First-principles data

With ωB97M-V//ωB97X-D3(BJ), we obtain for the gas-phase dissociative electron attachment e⁻ + GaMe2(CH2tBu) → GaMe(CH2tBu)⁻ + CH3 (remark: not checked against measurements) a minimum energy thermochemically required for the reaction at 0 K of 2.13 eV.

Calculations on the gas-phase dissociative ionization e⁻ + BH(OMe)2 → B(OMe)2⁺ + H + 2 e⁻ with PBE0-D3(BJ)//ωB97X-D3(BJ) (remark: not checked against measurements) yield a minimum energy thermochemically required for the reaction at 0 K of 10.47 eV.

With B2GP-PLYP-D3(BJ)//ωB97X-D3(BJ), we obtain for the gas-phase dissociative electron attachment e⁻ + Nb(NMe2)3 → Nb(NMe2)2 + NMe2⁻ (remark: not checked against measurements) a minimum energy thermochemically required for the reaction at 0 K of 3.02 eV.

With CCSD(T)//ωB97X-D3(BJ), we obtain for the gas-phase dissociative ionization e⁻ + MgH(vinyl) → MgH + C2H3⁺ + 2 e⁻ (remark: not checked against measurements) a minimum energy thermochemically required for the reaction at 0 K of 11.72 eV.

With r2SCAN-D4//ωB97X-D3(BJ), we obtain for the gas-phase ion-pair formation e⁻ + C6H5I → Ph⁺ + I⁻ + e⁻ (parent molecule: iodobenzene) (remark: not checked against measurements) a minimum energy thermochemically required for the reaction at 0 K of 7.95 eV.

Calculations on the appearance of O⁺ from gaseous As(O)H2 under electron impact (co-products: AsH2 + 2 e⁻) with PBE0-D3(BJ)//ωB97X-D3(BJ) (remark: not checked against measurements) yield a minimum energy thermochemically required for the reaction at 0 K of 17.14 eV.

Calculations on the gas-phase ion-pair formation e⁻ + ScH(OMe)2 → ScH(OMe)⁺ + OCH3⁻ + e⁻ with PBE0-D3(BJ)//ωB97X-D3(BJ) (remark: not checked against measurements) yield a minimum energy thermochemically required for the reaction at 0 K of 9.55 eV.

Calculations on the gas-phase ion-pair formation e⁻ + 4-CF3C6H4NH2 → C7H4F3⁺ (SMILES FC(F)(F)c1cc[c]cc1) + NH2⁻ + e⁻ (parent molecule: 4-(trifluoromethyl)aniline) with ωB97M-V//ωB97X-D3(BJ) (remark: not checked against measurements) yield a minimum energy thermochemically required for the reaction at 0 K of 12.45 eV.

With CCSD(T)//ωB97X-D3(BJ), we obtain for the gas-phase dissociative electron attachment e⁻ + SeHEt → SeEt + H⁻ (remark: not checked against measurements) a minimum energy thermochemically required for the reaction at 0 K of 2.49 eV.

With B2GP-PLYP-D3(BJ)//ωB97X-D3(BJ), we obtain for the appearance of O⁺ from gaseous VO2(OH) under electron impact (co-products: VO(OH) + 2 e⁻) (remark: not checked against measurements) a minimum energy thermochemically required for the reaction at 0 K of 19.97 eV.

Calculations on the reaction Ru(CO)(N2)(g) + e⁻ → Ru(N2)(g) + CO⁺(g) + 2e⁻ with B2GP-PLYP-D3(BJ)//ωB97X-D3(BJ) (remark: not checked against measurements) yield a minimum energy thermochemically required for the reaction at 0 K of 16.39 eV.

With PBE0-D3(BJ)//ωB97X-D3(BJ), we obtain for the electron-induced dipolar dissociation of gaseous WClBr4 into Cl⁻ and WBr4⁺ (remark: not checked against measurements) a minimum energy thermochemically required for the reaction at 0 K of 6.97 eV.

Calculations on the gas-phase ion-pair formation e⁻ + HfF3(NH2) → HfF3⁺ + NH2⁻ + e⁻ with CCSD(T)//ωB97X-D3(BJ) (remark: not checked against measurements) yield a minimum energy thermochemically required for the reaction at 0 K of 11.93 eV.

With r2SCAN-D4//ωB97X-D3(BJ), we obtain for the dissociative attachment process e + S3 → S⁻ + S2 in the gas phase (parent molecule: trisulfur) (remark: not checked against measurements) a minimum energy thermochemically required for the reaction at 0 K of 0.53 eV.

Calculations on electron-impact ion-pair formation from gas-phase Ru(OH)4 yielding Ru(OH)3⁺ and OH⁻ with PBE0-D3(BJ)//ωB97X-D3(BJ) (remark: not checked against measurements) yield a minimum energy thermochemically required for the reaction at 0 K of 9.59 eV.

With PBE0-D3(BJ)//ωB97X-D3(BJ), we obtain for the gas-phase dissociative ionization e⁻ + ScCl3(OMe2) → ScCl2(OMe2)⁺ + Cl + 2 e⁻ (remark: not checked against measurements) a minimum energy thermochemically required for the reaction at 0 K of 11.16 eV.

Calculations on the electron-induced dipolar dissociation of gaseous PFBr into F⁻ and PBr⁺ with r2SCAN-D4//ωB97X-D3(BJ) (remark: not checked against measurements) yield a minimum energy thermochemically required for the reaction at 0 K of 10.58 eV.

With B2GP-PLYP-D3(BJ)//ωB97X-D3(BJ), we obtain for dissociative electron attachment to gas-phase RuCl(CO)4 producing RuCl(CO)3⁻ and CO (remark: not checked against measurements) a minimum energy thermochemically required for the reaction at 0 K of -2.06 eV.

With B2GP-PLYP-D3(BJ)//ωB97X-D3(BJ), we obtain for the dissociative attachment process e + VOF3 → O⁻ + VF3 in the gas phase (remark: not checked against measurements) a minimum energy thermochemically required for the reaction at 0 K of 4.87 eV.

With CCSD(T)//ωB97X-D3(BJ), we obtain for formation of rearranged As(SiH3)2⁺ from As(SiH3)3 by electron impact in the gas phase (other products: SiH3 + 2e⁻) (remark: not checked against measurements) a minimum energy thermochemically required for the reaction at 0 K of 10.82 eV.

With PBE0-D3(BJ)//ωB97X-D3(BJ), we obtain for the electron-induced dipolar dissociation of gaseous TaCl5(OH2) into Cl⁻ and TaCl4(OH2)⁺ (remark: not checked against measurements) a minimum energy thermochemically required for the reaction at 0 K of 6.93 eV.

Calculations on the gas-phase dissociative electron attachment e⁻ + Cu(NEt2) → Cu + NEt2⁻ with r2SCAN-D4//ωB97X-D3(BJ) (remark: not checked against measurements) yield a minimum energy thermochemically required for the reaction at 0 K of 1.40 eV.

Calculations on the gas-phase dissociative electron attachment e⁻ + MeCpH → C6H7⁻ (SMILES [CH2]C1=CC=CC1) + H (parent molecule: 1-methylcyclopentadiene) with B2GP-PLYP-D3(BJ)//ωB97X-D3(BJ) (remark: not checked against measurements) yield a minimum energy thermochemically required for the reaction at 0 K of 2.87 eV.

Calculations on the gas-phase ion-pair formation e⁻ + Ta(O)Me → TaMe⁺ + O⁻ + e⁻ with CCSD(T)//ωB97X-D3(BJ) (remark: not checked against measurements) yield a minimum energy thermochemically required for the reaction at 0 K of 13.62 eV.

Calculations on the gas-phase dissociative electron attachment e⁻ + Ta(NtBu)(NEt2) → Ta(NEt2) + NtBu⁻ with r2SCAN-D4//ωB97X-D3(BJ) (remark: not checked against measurements) yield a minimum energy thermochemically required for the reaction at 0 K of 5.52 eV.

With PBE0-D3(BJ)//ωB97X-D3(BJ), we obtain for the gas-phase dissociative electron attachment e⁻ + Sn(OEt) → Sn + OEt⁻ (remark: not checked against measurements; an atom's spin-orbit lowering may be too small) a minimum energy thermochemically required for the reaction at 0 K of 1.53 eV.

Calculations on the gas-phase ion-pair formation e⁻ + GeF4(SMe2) → GeF4⁻ + Me2S⁺ + e⁻ with B2GP-PLYP-D3(BJ)//ωB97X-D3(BJ) (remark: not checked against measurements) yield a minimum energy thermochemically required for the reaction at 0 K of 7.61 eV.

With CCSD(T)//ωB97X-D3(BJ), we obtain for the electron-induced dipolar dissociation of gaseous NHBr2 into H⁻ and NBr2⁺ (remark: not checked against measurements) a minimum energy thermochemically required for the reaction at 0 K of 12.30 eV.

With B2GP-PLYP-D3(BJ)//ωB97X-D3(BJ), we obtain for the gas-phase dissociative electron attachment e⁻ + SiCl3(OMe) → SiCl3 + OCH3⁻ (remark: not checked against measurements) a minimum energy thermochemically required for the reaction at 0 K of 3.51 eV.

Calculations on the electron-induced dipolar dissociation of gaseous CH4 into H⁻ and CH3⁺ with CCSD(T)//ωB97X-D3(BJ) (remark: not checked against measurements) yield a minimum energy thermochemically required for the reaction at 0 K of 13.52 eV.

With ωB97M-V//ωB97X-D3(BJ), we obtain for the gas-phase dissociative electron attachment e⁻ + Mo(CO)(CNMe) → Mo(CNMe)⁻ + CO (CNMe: methyl isocyanide) (remark: not checked against measurements; a ground state's spin is unsure; spin-contaminated) a minimum energy thermochemically required for the reaction at 0 K of 0.53 eV.

With PBE0-D3(BJ)//ωB97X-D3(BJ), we obtain for the gas-phase dissociative ionization e⁻ + Ru(allyl)(cod) → Ru(cod)⁺ + allyl + 2 e⁻ (cod: 1,5-cyclooctadiene) (remark: not checked against measurements) a minimum energy thermochemically required for the reaction at 0 K of 8.79 eV.